Simulation summary

Within r2SCAN with half a core hole, an O atom (neighbours Ga at 1.81 Å (which has 4 O), Ga at 1.90 Å (4 O), In at 2.14 Å (6 O)) in low-density a-InGaZnO4 model with ρ = 5.53 g·cm⁻³ (defect-free, quenched sample 1, 1 eV broadening, energy scale calibrated to ZnO's measured peak) (remark: such values missed their lab check; a learned potential made the glass) is found to have an O K-edge XANES onset energy at σ = 0.25 Mb of 532.26 eV, an O K-edge absorption centroid position in the 528–548 eV window of 539.16 eV, a 1st peak energy in O K-XANES (of 4 peaks) of 534.9 eV, an O K-edge absorption peak energy (2nd of 4 peaks) of 538.2 eV, an energy of the 3rd of 4 peaks in the O K-edge XAS spectrum of 540.6 eV and an energy position of peak 4 of 4 in the O K-edge X-ray absorption near-edge structure of 546.2 eV.